Q: What does DFT (r2SCAN) give for Au4ZnSn [P2/m]?
A: The elastic stiffness constant C44 is 15.9 GPa, the elastic stiffness constant C55 is 14.6 GPa, the elastic stiffness constant C66 is 24.3 GPa, the elastic stiffness constant C15 is 7.7 GPa, the elastic stiffness constant C25 is 6.7 GPa and the elastic stiffness constant C35 is -3.6 GPa.

Q: What does DFT (r2SCAN) give for Mg5InGa [P4/mmm]?
A: The partial DOS of In 5s states at E_F per eV and In atom is 0.083, the partial DOS of In 5p states at E_F per eV and In atom is 0.52, the partial DOS of Ga 4s states at E_F per eV and Ga atom is 0.047 and the partial DOS of Ga 4p states at E_F per eV and Ga atom is 0.52.

Task: estimate the DFT (r2SCAN) result for U2AsN2 [P-3m1].
Answer: ⟨q_Bader⟩(U) 2.14 e, ⟨q_Bader⟩(As) -1.22 e and ⟨q_Bader⟩(N) -1.53 e

Task: estimate the r2SCAN+rVV10 result for NaBaInSe3 [Cmcm].
Answer: m_e*[100] 0.19 m₀, electron effective mass along c 0.38 m₀ and electron effective mass along b 0.56 m₀